Simulation summary

Compound; Space group; System; Functional; Remark; Result
ZrO2 (polar orthorhombic Pca2₁) doped with Sr on 6.25% of the cation sublattice and charge-balanced by vacancies on 3.12% of O sites; -; (001) epitaxial film, +2% biaxial strain, alloy modeled by one Zr30Sr2O62 SQS; r2SCAN+rVV10; -; "mean Bader net atomic charge on strontium 1.60 e; mean Bader net atomic charge on zirconium 2.68 e; mean Bader net atomic charge on oxygen -1.35 e"
clean surface of amorphous InGaZnO4 following hydrogen adsorption to a coverage of 6.9 atoms/nm²; -; cell area 1.16 nm²; r2SCAN+rVV10; "a rebuilt layer, which a real surface needn't reach; one patch of a glass that a learned potential made"; "valence band edge of the top half of the slab, referenced to the vacuum level -6.01 eV; conduction band edge of the slab's upper half on the absolute (vacuum) scale -4.67 eV"
a single Cu adatom on W(110) with Bi in a quarter of its top layer; -; -; r2SCAN+rVV10; "this method missed its lab check on metal adatoms; the added element's arrangement is assumed; one such structure, met by chance"; E_ads relative to the isolated atom, incorporated or surface-restructured configuration -4.726 eV
gas-phase reaction Cd(NMe2)2 → Cd(NMe2) + NMe2; -; -; CCSD(T)//PBE0-D3(BJ); "not checked against measurements; a large T1 diagnostic"; BDE at 298 K 218.9 kJ mol⁻¹
alpha-alumina; R-3c; substitutional rhodium on the aluminum site, growth conditions chosen to minimise the dopant's formation energy, chemical potentials of 0 eV (Rh) and -5.93 eV (Al) referenced to the elements; r2SCAN with HSE06 band edges; not checked against measurements; "ΔEf(q = +2) with the Fermi energy at the VBM -2.08 eV; ΔEf(q = +1) with the Fermi energy at the VBM -1.24 eV; ΔEf(q = 0) with the Fermi energy at the VBM 0.71 eV; ΔEf(q = -1) with the Fermi energy at the VBM 6.29 eV; ΔEf(q = -2) with the Fermi energy at the VBM 12.62 eV; formation energy (EF = Eg/2) 0.71 eV"
the gas-phase dissociative electron attachment e⁻ + AlCl2(dmae) → AlCl(dmae) + Cl⁻; -; dmae: 2-dimethylaminoethoxo; PBE0-D3(BJ)//ωB97X-D3(BJ); not checked against measurements; thermochemical reaction threshold ΔE(0 K) 1.76 eV
Cr-for-N substitution in a suspended h-BN monolayer; -; -; dielectric-dependent range-separated hybrid r2SCAN; -; "q at EF = E_VBM + Eg/2 0.00 e; most positive stable charge state 2 e; lowest thermodynamically stable charge state -1 e"
gaseous ZrBr(OMe)3; -; -; PBE0-D3(BJ); -; "r(Zr-Br) between the central atom and the ligand 2.550 Å; r(Zr-O) between the central atom and the ligand 1.904 Å; IAO partial charge of the central Zr atom 1.51 e; Bader partial charge on the Zr centre 2.56 e"
one gold atom on an unsupported, defect-free monolayer of 1H-MoTe2; -; activated state for permeation through the membrane; r2SCAN+rVV10; -; sheet deformation energy 4.09 eV
wurtzite gallium nitride; -; substitutional oxygen on the nitrogen site, +1 charge state, C_3v configuration; PBEsol at r2SCAN's lattice; -; ⟨d(O–Ga)⟩ over 4 Ga neighbors of the defect O 2.032 Å
a-Si3N4 slab terminated by NH2 (4.3 nm⁻²) and NH (4.3 nm⁻²); -; "reaction [C2H3O2]* + Ti(NMe2)4 → NMe2* + [C2H3O2]Ti(NMe2)3 (Ti(NMe2)4 = tetrakis(dimethylamido)titanium) at a full inhibitor layer of acetic acid (bound by AcOH + NH2* → C2H3O2* + NH3; 4.3 per nm²), supercell area of 1.16 nm²"; r2SCAN+rVV10; "one patch of a glass that a learned potential made; the slab has a lower form"; "dTS(Ti–O), reacting atoms 2.22 Å; dTS(N–Si), reacting atoms 1.93 Å; dTS(Ti–N), reacting atoms 2.29 Å; dTS(O–Si), reacting atoms 2.47 Å"
Hf0.5Zr0.5O2 (polar orthorhombic Pca2₁) doped with Y on 6.25% of the cation sublattice and charge-balanced by vacancies on 1.56% of O sites; -; zero stress, single Hf15Zr15Y2O63 SQS, homogeneous polarization switching via Pbcm, O ions crossing the cation planes; r2SCAN meta-GGA; not checked against measurements; "activation barrier for ferroelectric switching 158.2 meV per formula unit; relative energy of the reversed state (initial state = 0, dopants not redistributed) 3.7 meV per formula unit; ½ΔP on switching, c-axis component 67.7 μC/cm2"
an isolated pair of neutral Mn and Cs atoms; -; lowest electronic state found, classical scattering by the repulsive part of the potential, by centre-of-mass energy; scalar-relativistic PBE0; not checked against measurements; "diffusion cross section at 100 eV 4.52 Å²; diffusion cross section at 300 eV 2.81 Å²; diffusion cross section at 1000 eV 1.51 Å²; diffusion cross section at 3000 eV 0.791 Å²"
4H-silicon carbide; -; substitutional phosphorus on the silicon site adjacent to hydrogen at an interstitial site, at a hexagonal (h) Si lattice site, total spin moment 0 μB in the +2 charge state and 1 μB in the +1 charge state, a metastable rather than ground state in the +2 charge state; HSE06 hybrid DFT; "one charge is never the lowest (negative U); the pair isn't bound at some charges; one vibration describes it poorly; from an extrapolated curve; such barriers missed their lab check, and real ones can be far lower"; "electron capture barrier from Marcus theory (initial charge state +2) 0.00 eV; hole capture barrier from Marcus theory (initial charge state +1) 0.00 eV"
otherwise H-covered Si(001)-2×1; -; gain peak (mostly the symmetric Ge-H stretch of GeH3 bonded to Si) in the infrared difference spectrum (after less before, reacting groups only, field normal to the surface, 20 cm-1 line width) of the step Ge2H6(g) → GeH3* + GeH3* (at neighbouring atoms of two dimers in one row (bare Si and bare Ge)), 2.4 nm² cell; r2SCAN+rVV10; the product may have lower forms; harmonic vibrational wavenumber ν̃ 2123 1/cm
bare Ru(0001); -; "reaction Ta(NMe2)5 → Ta(NMe2)4* + NMe2* (Ta(NMe2)5 = pentakis(dimethylamido)tantalum) at a full inhibitor layer of aniline (bound by aniline → C6H6N* + ½ H2; 1.9 per nm²), 1.57 nm² cell"; r2SCAN+rVV10; -; "dTS(Ta–N), reacting atoms 3.29 Å; dTS(N–Ru), reacting atoms 2.39 Å"
YRh3Si2 (yttrium rhodium silicide); P6/mmm; structure optimized with r2SCAN; GGA-PBEsol; -; average Fermi velocity 8.06 ×10⁵ m/s
ordered Ge0.25Si0.75; P-4m2; substitutional calcium on the silicon site, chemically ordered alloy, 2g lattice site, coordination shell of 2 Si and 2 Ge with mean radius 2.38 Å; DD-RSH-CAM; this charge state isn't settled; "nearest-neighbor Ca-Si distance (charge state -2) 2.81 Å; distance of the Ca atom from the lattice site, charge -2 1.01 Å"
unimolecular decomposition of RuClBr3(g) to RuBr3(g) and Cl(g); -; -; r2SCAN-D4//ωB97X-D3(BJ); not checked against measurements; bond dissociation energy at 0 K 2.70 eV
the aqueous oxidation of the Ge-H bond of GeH(GeH3)(OH)-H (a cluster model of germanium) by H2O2; -; 3 further explicit waters, etchant at 1 mol/L, one-step oxidation; ωB97M-V/SMD//B3LYP-D4; "this method missed its lab check; B3LYP-D4 and ωB97M-V disagree, so the saddle may be misplaced; probably too high, as this functional overestimates saddles with a long O-O bond; ωB97M-V's barriers for Ge and SiGe are far above those from measured etch rates"; "free energy of activation ΔG_act (25 °C, max. rise from reactants or any prior minimum) 159.7 kJ mol⁻¹; log10(k_Eyring/s⁻¹) per bond at 25 °C with 1 mol/L etchant -15.2; common logarithm of the per-bond second-order rate constant k2 in L mol⁻¹ s⁻¹ (Eyring theory, 25 °C, infinite dilution) -15.2"
amorphous phase of In-Ga-Zn-O with 2:1:2 cation stoichiometry; -; "O atom (bonded to 1 In, 1 Ga and 3 Zn; 3.37 Å from the defect) at an O vacancy (charge 0; the missing O was bonded to 1 In and 2 Ga; nearest metals Ga at 1.2 Å, In at 1.9 Å, Ga at 2.1 Å, Ga at 3.3 Å and Zn at 3.4 Å)"; r2SCAN meta-GGA; "such values missed their lab check; a learned potential made the glass; it may ionize in a larger cell"; "C_Q(¹⁷O) -1.07 MHz; EFG tensor asymmetry 0.81"
neutral Ge–O bond hydrolysis in Ge(OH)3–OGe(OH)3 (GeO2 cluster model) in water; -; model with 3 extra explicit waters, reacting associatively in pure water; ωB97M-V/SMD//B3LYP-D4; this method missed its lab check; "relative electronic energy of intermediate 3 (adduct, separated reactants as zero) -37.9 kJ mol⁻¹; electronic energy of the fourth transition state (Ge–O bond breaking) with respect to the isolated reactants -28.6 kJ mol⁻¹; product complex (PC) electronic energy relative to infinitely separated reactants -52.5 kJ mol⁻¹"
interstitial molecular H2 in amorphous indium gallium oxide (In:Ga = 1:5); -; mean over near-void sites; HSE06 + transition-state theory with r2SCAN prefactors; "a learned potential made the glass; not checked against measurements"; "decimal logarithm of the per-second rate of the lowest-barrier step from H2 to a metal-bonded H plus a hydroxyl group at 100 °C, charge 0 1.7; decimal logarithm of the per-second rate of the lowest-barrier step from H2 to a metal-bonded H plus a hydroxyl group at 250 °C, charge 0 4.7; decimal logarithm of the per-second rate of the lowest-barrier step from H2 to a metal-bonded H plus a hydroxyl group at 400 °C, charge 0 6.4"
one antimony atom incorporated on the iridium sublattice of IrAl at 2.3 Å below the Al/Ir-terminated (110) face; -; -; RPBE on rescaled rev-vdW-DF2 geometries; the same calculation in rev-vdW-DF2 missed its lab check on pure metals; "substitutional incorporation energy (Sb source: gaseous SbH3 minus 3/2 H2, Ir sink: crystalline Ir) 2.43 eV; segregation energy relative to the equivalent site 4.4 Å below the surface (negative if this site is favored) -1.20 eV"
bare TiN(100); -; "reaction Ru(chd)(CO)3 → Ru(chd)(CO)2* + CO* (Ru(chd)(CO)3 = tricarbonyl(1,3-cyclohexadiene)ruthenium) at a full inhibitor layer of acetic acid (bound by AcOH → C2H3O2* + ½ H2; 5.6 per nm²), 1.78 nm² cell, gas at 10 Pa"; transition-state theory on r2SCAN+rVV10; "not checked against measurements; from a constrained structure, not a true saddle; its electronic state is in doubt; with estimated vibrations"; "Arrhenius activation energy at 250 °C, relative to the adsorbed state 3.51 eV; base-10 logarithm of the Arrhenius A factor for reaction from the adsorbed precursor state in s⁻¹ at 250 °C 11.3; lg(k/s⁻¹) for the reaction starting from the adsorbed state, 250 °C -22.4"
silica; -; lattice O atom given an initial recoil energy, α-quartz prototype, PKA CN = 2 (Si), N = 180 atoms, T = 0 K, v0 along [-0.02 0.02 0.01 -1], 43° to a PKA→neighbor bond, impact parameter b = 1.1 Å for Si 1.2 Å downrange, E_PKA = 22.6 eV, single run; HSE06 on r2SCAN geometries; not checked against measurements; excess energy of the relaxed damaged cell over the undamaged cell 9.70 eV
individual In atom on free-standing graphene with a pore-6 defect (six atoms of one ring removed), its 6 edge atoms each decorated with a single F; -; -; RPBE on r2SCAN+rVV10 geometries; "not checked against measurements; may not be converged; a trap on the path costs more to leave"; energy barrier for passing through the monolayer from the landing site 0.61 eV
gaseous TaCl4; -; name: tantalum tetrachloride; CCSD(T)//ωB97X-D3(BJ); not checked against measurements; "VIE 7.55 eV; adiabatic ionisation potential (AIP) 7.13 eV; vertical EA 1.50 eV"
amorphous phase of In-Ga-Zn-O with 2:1:3 cation stoichiometry; -; "O atom (bonded to 1 Ga and 3 Zn; 2.89 Å from the defect) at an O vacancy holding one H (charge +1; as H on metal; the missing O was bonded to 1 In and 2 Zn; nearest metals Zn at 2.0 Å, Zn at 2.2 Å, In at 2.5 Å, Zn at 3.0 Å and In at 3.1 Å)"; HSE06 on r2SCAN geometries; "such values missed their lab check; a learned potential made the glass"; C_Q(¹⁷O) -3.54 MHz
amorphous phase of In-Ga-Zn-O with 2:1:1 cation stoichiometry; -; O atom (bonded to 2 In, 1 Ga and 1 Zn at 1.93 to 2.23 Å), quenched, defect-free, sample ID 3; r2SCAN meta-GGA; "such values missed their lab check; a learned potential made the glass; the sign means little, as η is near 1"; "C_Q(¹⁷O) -3.67 MHz; EFG tensor asymmetry 0.90"
the gas-phase reaction TiCl3 → TiCl2 + Cl; -; -; rev-vdW-DF2//PBE0-D3(BJ); -; ΔH_298K of reaction 467.5 kJ mol⁻¹
reaction CrOBr2(g) + e⁻ → CrOBr⁺(g) + Br⁻(g) + e⁻; -; -; ωB97M-V//ωB97X-D3(BJ); "not checked against measurements; a ground state's spin is unsure"; thermochemical reaction threshold ΔE(0 K) 8.80 eV